At the r2SCAN+rVV10//rev-vdW-DF2 level, the elementary step ZnCl₂* + * → ZnCl* + Cl* on Ni(111) (remark: the same calculation in rev-vdW-DF2 missed its lab check) shows an activation barrier relative to the adsorbed reactant of 0.03 eV and a transition-state energy referenced to the vapour-phase reactant of -2.04 eV. At the r2SCAN+rVV10//rev-vdW-DF2 level, N₂* dissociation into 2 N* on the Ni/Si-terminated NiSi(111) surface (remark: the same calculation in rev-vdW-DF2 missed its lab check) shows an activation barrier relative to the adsorbed reactant of 1.10 eV and a transition-state energy referenced to the vapour-phase reactant of 0.69 eV. At the RPBE//rev-vdW-DF2 level, the elementary step HCN* + * → CN* + H* on Ir(111) shows an activation barrier relative to the adsorbed reactant of 1.04 eV and a transition-state energy referenced to the vapour-phase reactant of 0.37 eV. According to RPBE//rev-vdW-DF2, the reaction C2H6* → 2 CH3* on Si-terminated C49-TiSi2(021) (axes a < c < b) has an activation barrier relative to the adsorbed reactant of 2.48 eV and a transition-state energy referenced to the vapour-phase reactant of 2.58 eV.